Simulation summary

When tetragonal (P42/nmc) HfO2 with Al on 12.5% of the cation sites and compensating vacancies on 3.12% of the O sites, with the dopants filling adjacent cation planes in turn, normal to the polar phase's c axis (stress-free, Hf28Al4O62 cell) is calculated with r2SCAN+rVV10 (remark: the tetragonal cell is distorted, and is tetragonal only on average), the effective coordination number of Al is 4.5, the mean bond length of Al is 1.823 Å, the effective coordination number of Hf is 6.4, the mean bond length of Hf is 2.120 Å, the effective coordination number of O is 3.0 and the mean bond length of O is 2.068 Å.

We ran r2SCAN+rVV10 on wurtzite Al0.75Sc0.25N doped with 8.33% La on the cation sites ((0001) film, -1% epitaxial strain, one Al32Sc12La4N48 SQS supercell) and found that its effective coordination number of Al is 4.0, its mean bond length of Al is 1.905 Å, its effective coordination number of La is 4.0, its mean bond length of La is 2.314 Å, its effective coordination number of Sc is 3.9 and its mean bond length of Sc is 2.084 Å.

When layered hexagonal Al0.75Sc0.25N doped with 16.7 cat% In, held flat (relaxed lattice parameters and positions (zero stress), one Al28Sc12In8N48 SQS, no configurational averaging) is calculated with r2SCAN+rVV10, the effective coordination number of Al is 4.3, the mean bond length of Al is 1.976 Å, the effective coordination number of In is 4.8, the mean bond length of In is 2.171 Å, the effective coordination number of Sc is 4.8 and the mean bond length of Sc is 2.120 Å.

We ran r2SCAN+rVV10 on layered hexagonal Al0.83Sc0.17N doped with 4.17 cat% Lu, held flat (relaxed lattice parameters and positions (zero stress), one Al38Sc8Lu2N48 SQS, no configurational averaging) and found that its effective coordination number of Al is 4.6, its mean bond length of Al is 1.968 Å, its effective coordination number of Lu is 4.9, its mean bond length of Lu is 2.146 Å, its effective coordination number of Sc is 4.9 and its mean bond length of Sc is 2.094 Å.